CoIn₂Ti₆ (space group P6̄2m), Pb substituting for In (PbIn), 1 in 6 / r²SCAN / substitution energy: 0.02 eV
TaSn3SSe7 (space group Pm), neutral O interstitial, 24-atom cell / GGA-PBEsol / density of states within about 0.4 eV of the Fermi level: 0.199 states/eV per atom